r2SCAN+rVV10 predicts that ZnGeAs2(101) covered by Cr(110) has a closest atomic contact across the interface of 2.42 angstrom and a dipole-induced potential shift at the interface of 0.455 eV. r2SCAN+rVV10 gives LaNbO4(010) covered by α-W(110) a closest atomic contact across the interface of 2.06 angstrom and a dipole-induced potential shift at the interface of 1.65 eV. r2SCAN+rVV10 gives Fd-3m LaPt2(110) on Cmcm La3TaO7(001) a closest atomic contact across the interface of 2.26 angstrom. r2SCAN+rVV10 predicts that Fd-3m LaRh2(111) on P-4m2 HgCdTe2(001) [zincblende (100)] has a closest atomic contact across the interface of 2.56 angstrom and a dipole-induced potential shift at the interface of -1.32 eV. r2SCAN+rVV10 predicts that LaCuOSe(102) covered by TiAl(110) has a closest atomic contact across the interface of 1.92 angstrom and a dipole-induced potential shift at the interface of 1.03 eV. r2SCAN+rVV10 predicts that RbSmS2(0001) covered by fcc Co(111) has a closest atomic contact across the interface of 3.32 angstrom and a dipole-induced potential shift at the interface of 3.25 eV. r2SCAN+rVV10 gives AgYTe2(100) covered by HfH2(101) a closest atomic contact across the interface of 2.48 angstrom and a dipole-induced potential shift at the interface of -1.34 eV. r2SCAN+rVV10 gives Fm-3m Ag(100) on I-4 Cu2ZnGeTe4(100), fit 3 a closest atomic contact across the interface of 2.65 angstrom and a dipole-induced potential shift at the interface of -0.296 eV. r2SCAN+rVV10 gives Fm-3m Mg2Sn(110) on P3221 SiO2(10-11), fit 3 a closest atomic contact across the interface of 1.94 angstrom. r2SCAN+rVV10 predicts that MgF2(110) covered by TiW(110) [bcc (110)] has a closest atomic contact across the interface of 2.05 angstrom and a dipole-induced potential shift at the interface of 0.389 eV. r2SCAN+rVV10 predicts that Ba2ZrO4(001) covered by LaRh(111), lattice match 2 has a closest atomic contact across the interface of 2.39 angstrom and a dipole-induced potential shift at the interface of 1.90 eV. r2SCAN+rVV10 predicts that CaF2(111) covered by Nb2Se3(10-1) has a closest atomic contact across the interface of 2.23 angstrom and a dipole-induced potential shift at the interface of 0.824 eV. r2SCAN+rVV10 predicts that SiB3(100) covered by Mo(100) has a closest atomic contact across the interface of 2.24 angstrom and a dipole-induced potential shift at the interface of -1.15 eV. r2SCAN+rVV10 predicts that BaO(100) covered by PaAs(100) has a closest atomic contact across the interface of 2.21 angstrom and a dipole-induced potential shift at the interface of 2.68 eV. r2SCAN+rVV10 predicts that MgSe2(110) covered by NbIr3(110), lattice match 2 has a closest atomic contact across the interface of 2.45 angstrom and a dipole-induced potential shift at the interface of 0.0110 eV. r2SCAN+rVV10 predicts that MgAl2Se4(0001) covered by CoAl(111) has a closest atomic contact across the interface of 2.31 angstrom and a dipole-induced potential shift at the interface of 0.728 eV. r2SCAN+rVV10 predicts that FeAs2(001) covered by Pd2B(110), lattice match 3 has a closest atomic contact across the interface of 2.00 angstrom and a dipole-induced potential shift at the interface of -0.154 eV. r2SCAN+rVV10 gives Pnma ZrGe(110) on I-42d MgSiAs2(110) a closest atomic contact across the interface of 2.44 angstrom and a dipole-induced potential shift at the interface of -0.686 eV. r2SCAN+rVV10 gives Ca4Al6O13(100) covered by TaB2(10-11), lattice match 2 a closest atomic contact across the interface of 1.95 angstrom and a dipole-induced potential shift at the interface of 1.05 eV. r2SCAN+rVV10 gives rhombohedral GeTe(11-20) covered by LaMg(110) a closest atomic contact across the interface of 2.48 angstrom and a dipole-induced potential shift at the interface of -0.886 eV. r2SCAN+rVV10 predicts that Cmcm SrSn(001) on Fm-3m PbS(110) has a closest atomic contact across the interface of 2.81 angstrom and a dipole-induced potential shift at the interface of -0.904 eV. r2SCAN+rVV10 gives BaB2Se6(001) covered by Cu(111) a closest atomic contact across the interface of 2.37 angstrom and a dipole-induced potential shift at the interface of 0.404 eV. r2SCAN+rVV10 predicts that R-3m MoB2(10-14) on Pmc21 AlGaN2(010) [wurtzite (10-10)] has a closest atomic contact across the interface of 1.56 angstrom and a dipole-induced potential shift at the interface of 0.825 eV. r2SCAN+rVV10 gives La4Ti3O12(0001) covered by TaB2(0001) a closest atomic contact across the interface of 2.20 angstrom and a dipole-induced potential shift at the interface of 2.85 eV. r2SCAN+rVV10 gives GaTe(20-1) covered by NiAl(110) a closest atomic contact across the interface of 2.55 angstrom and a dipole-induced potential shift at the interface of 0.685 eV. r2SCAN+rVV10 gives NbFeSb(100) covered by ThSe(100) a closest atomic contact across the interface of 2.57 angstrom and a dipole-induced potential shift at the interface of -0.817 eV. r2SCAN+rVV10 gives Fm-3m ScAs(100) on Fm-3m HgF2(100) a closest atomic contact across the interface of 1.89 angstrom and a dipole-induced potential shift at the interface of -2.86 eV. r2SCAN+rVV10 predicts that I-42d CdGeAs2(100) on Fd-3m ZnGa2O4(100) has a closest atomic contact across the interface of 1.81 angstrom and a dipole-induced potential shift at the interface of -1.02 eV. r2SCAN+rVV10 gives P63/mmc La(0001) on P-3m1 CaMg2Bi2(0001) a closest atomic contact across the interface of 3.20 angstrom and a dipole-induced potential shift at the interface of 0.189 eV. r2SCAN+rVV10 predicts that TiNb3O6(10-11) covered by Pd(110) has a closest atomic contact across the interface of 2.11 angstrom and a dipole-induced potential shift at the interface of 0.402 eV. r2SCAN+rVV10 gives hexagonal MoTe2(0001) covered by fcc Co(111), lattice match 2 a closest atomic contact across the interface of 2.51 angstrom and a dipole-induced potential shift at the interface of 0.983 eV. r2SCAN+rVV10 gives La2SiO5(010) covered by RuO2(110) a closest atomic contact across the interface of 1.96 angstrom and a dipole-induced potential shift at the interface of 0.802 eV.